First-principles data

## UP2S7 [Fddd]
r²SCAN+rVV10 results
elastic stiffness C11: 18.0 GPa
elastic stiffness C12: 12.1 GPa
elastic stiffness C13: 8.3 GPa
elastic stiffness C22: 29.2 GPa
elastic stiffness C23: 13.6 GPa
elastic stiffness C33: 66.7 GPa

## TaWB [Cmcm]
DFT-r2SCAN results
elastic stiffness C11: 536 GPa
elastic stiffness C12: 185 GPa
elastic stiffness C13: 188 GPa
elastic stiffness C22: 578 GPa
elastic stiffness C23: 179 GPa
elastic stiffness C33: 560 GPa

## C24H20AlCl4P [I-4]
r²SCAN+rVV10 results
elastic stiffness C11: 21.5 GPa
elastic stiffness C12: 7.5 GPa
elastic stiffness C13: 10.0 GPa
elastic stiffness C33: 12.1 GPa
elastic stiffness C44: 8.3 GPa
elastic stiffness C66: 6.2 GPa

## Ca2Ag3RuO6 [C2/m]
DFT-r2SCAN results
elastic stiffness C44: 9.8 GPa
elastic stiffness C55: 12.7 GPa
elastic stiffness C66: 40.5 GPa
elastic stiffness C15: 1.7 GPa
elastic stiffness C25: -1.9 GPa
elastic stiffness C35: -3.7 GPa